First-principles data

At the DFT-r2SCAN level, SnCu₂F₆ (C2/m) shows a volume of 13 Å3/atom. At the DFT-r2SCAN level, GaTmO₃ (P3̄c1) shows a formation enthalpy of -3.1 eV atom⁻¹.